DFT results

| formula | symmetry | case | functional | remark | effective mass of electrons [m0] |
|---|---|---|---|---|---|
| HfZrTi2O8 | C2/m | (100) in-plane biaxial strain of +1%, no out-of-plane cell relaxation | DFT-PBEsol | doubtful | 0.98 |
| CdZnSn2O6 | R3 | -1.6% equibiaxial strain in (0001) | DFT-PBE | - | 0.18 |
| Zr2GeSiO8 | P3 | uniaxial strain ε = -1.5% along [11-20] | DFT-PBEsol | - | 0.79 |
| KLiS2 | P3m1 | - | DFT-PBEsol | - | 0.62 |